DFT results

1. one Rh atom incorporated in the a-SiC:H network with 42% H, charge +3, Fermi level at mid-gap, mean over cells' lowest sites: DD-PBE0 on r2SCAN geometries (remark: not checked against measurements; the glass is a bond-switching model) E_sol vs. isolated Rh atom 0.79 eV
2. extra Zn atom in borosilicate glass with four B to 15 Si, charge 0, mean over cells' lowest sites: r2SCAN (remark: not checked against measurements; the glass is a bond-switching model) E_sol (ref. bulk Zn) 1.34 eV, E_sol vs. isolated Zn atom -0.14 eV
3. AlIr (Pm-3m), N at a vacancy trap on the Al sublattice, N next to 3 Al and 2 Ir, including the vacancy's formation, N taken from NH3 with release of H2, removed Al referred to the pure element: r2SCAN+rVV10 on rescaled r2SCAN geometries (remark: not checked against measurements; the real crystal is probably full of vacancies, unlike this ideal one) energy of solution ΔE_sol (ZPE not included) 5.59 eV, dissolution energy with r2SCAN zero-point correction 5.18 eV
4. extra Ca atom in ordinary-density amorphous SiO2 built by bond switching, charge +1, Fermi level at mid-gap, mean over cells' lowest sites: PBEsol on r2SCAN geometries (remark: not checked against measurements; the glass is a bond-switching model) E_sol (ref. bulk Ca) -0.71 eV, E_sol vs. isolated Ca atom -2.81 eV
5. extra Al atom in ordinary-density amorphous SiO2 built by bond switching, charge +2, Fermi level at mid-gap, mean over cells' lowest sites: r2SCAN (remark: not checked against measurements; the glass is a bond-switching model) E_sol (ref. bulk Al) 2.63 eV, E_sol vs. isolated Al atom -0.95 eV
6. amorphous MgSiO3 with one added Li atom, charge +1, Fermi level at mid-gap, mean over cells' lowest sites: r2SCAN (remark: not checked against measurements; a learned potential made the glass; the glass settled further in some cells) E_sol (ref. bulk Li) -2.48 eV, E_sol vs. isolated Li atom -4.06 eV
7. Ru (P6_3/mmc), Cl in an interstitial position (Cl_i), most stable site, Cl taken from Cl2 gas: RPBE on rescaled r2SCAN geometries (remark: not checked against measurements; the small cell strains the interstitial, raising its energy) energy of solution ΔE_sol (ZPE not included) 6.87 eV, dissolution energy with r2SCAN zero-point correction 6.94 eV
8. TiSi2 (Fddd), In substituting for Si (InSi): optB86b-vdW on r2SCAN geometries (remark: not checked against measurements) solution energy of In relative to bulk In and bulk Si 1.79 eV